r²SCAN+rVV10 run on wurtzite AlN with Mg on 8.33% of the cation sites and Sn on 8.33% of the cation sites, stress-free, one quasi-random Al40Mg4Sn4N48 cell finished: V per cation = 21.77 Å³, c-to-a ratio = 1.598, average internal parameter u = 0.3826
r²SCAN+rVV10 run on monoclinic (P21/c) HfO2 with La on 6.25% of the cation sites and compensating vacancies on 1.56% of the O sites, clamped to the polar phase's (111) plane at +2% biaxial strain, in its own lowest orientation, one quasi-random Hf30La2O63 cell finished: V per cation = 33.82 Å³, (σxx + σyy)/2 with z along the plane normal, tensile positive = -2.0 GPa
r²SCAN+rVV10 run on layered hexagonal (held flat) ZnO, clamped to the wurtzite phase's (0001) plane at -2% biaxial strain finished: V per cation = 21.58 Å³, c-to-a ratio = 1.578, (σxx + σyy)/2 with z along the plane normal, tensile positive = -33.0 GPa
r²SCAN+rVV10 run on Ga-substituted polar orthorhombic ZrO2 with Ga on 6.25% of cation sites and 1.56% of the O sites vacant to compensate it, 0 GPa, Zr30Ga2O63 quasirandom supercell, single configuration finished: V per cation = 33.73 Å³, mean polar displacement of the anions from their fluorite sites = 0.237 Å
r²SCAN+rVV10 run on t-phase (P42/nmc) HfO2 containing 12.5 at.% Y on a cation basis and compensating V_O on 3.12% of the O sites, with Y successively filling adjacent cation planes parallel to (001) of the polar phase, relaxed lattice, Hf28Y4O62 simulation cell (remark: the tetragonal cell is distorted, and is tetragonal only on average) finished: V per cation = 33.50 Å³
r²SCAN+rVV10 run on tetragonal (P42/nmc) HfO2 doped with 6.25 at.% Ce (cation basis), in-plane lattice fixed to the polar phase's (001) plane at -2% biaxial strain, most stable orientation of this phase, one Hf30Ce2O64 special quasirandom structure finished: V per cation = 33.16 Å³, (σxx + σyy)/2 with z along the plane normal, tensile positive = -3.1 GPa
r²SCAN+rVV10 run on polar orthorhombic (Pca2_1) HfO2, Al on 12.5% of cation sites, Ge on 6.25% of cation sites, compensating O vacancies on 3.12% of O sites, fully relaxed, one Hf26Al4Ge2O62 SQS, lowest unconstrained polarization switching pathway found for 32 f.u. (remark: the polar phase is strongly distorted) finished: average volume per cation in the transition-state structure = 32.54 Å³, calculated energy gap (at the transition state) = 4.13 eV
r²SCAN+rVV10 run on wurtzite GaN alloyed with Mg and Zr at 16.7% and 16.7% of the cation sites, respectively, (0001) thin film under 0% biaxial strain, one quasirandom Ga32Mg8Zr8N48 supercell finished: V per cation = 24.36 Å³, c-to-a ratio = 1.585, average internal parameter u = 0.3843, (σxx + σyy)/2 with z along the plane normal, tensile positive = 0.0 GPa
r²SCAN+rVV10 run on wurtzite GaN alloyed with Zn and Mo at 12.5% and 4.17% of the cation sites, respectively, fully relaxed, one Ga40Zn6Mo2N48 SQS, uniform switching through the layered hexagonal (P6_3/mmc) structure finished: average volume per cation in the transition-state structure = 22.51 Å³, c/a at the transition state = 1.427, calculated energy gap (at the transition state) = 0.87 eV
r²SCAN+rVV10 run on Gd-substituted polar orthorhombic ZrO2 with Gd on 6.25% of cation sites and 1.56% of the O sites vacant to compensate it, (001) thin film under -3% biaxial strain, one quasirandom Zr30Gd2O63 supercell finished: V per cation = 33.04 Å³, mean polar displacement of the anions from their fluorite sites = 0.263 Å, (σxx + σyy)/2 with z along the plane normal, tensile positive = -14.2 GPa
r²SCAN+rVV10 run on tetragonal (P42/nmc) phase of Hf0.25Zr0.75O2 doped with Sr on 3.12% of cation sites, with 1.56% of the O sites vacant for charge compensation, 0 GPa, Zr24Hf7SrO63 quasirandom supercell, single configuration (remark: the tetragonal cell is distorted, and is tetragonal only on average) finished: V per cation = 33.67 Å³
r²SCAN+rVV10 run on Lu-substituted polar orthorhombic Hf0.5Zr0.5O2 with Lu on 6.25% of cation sites and 1.56% of the O sites vacant to compensate it, zero pressure, single Hf15Zr15Lu2O63 SQS realization, uniform (no nucleation or domain walls) switching via Pbcm with through-plane O displacement past the cations finished: average volume per cation in the transition-state structure = 32.97 Å³, calculated energy gap (at the transition state) = 3.70 eV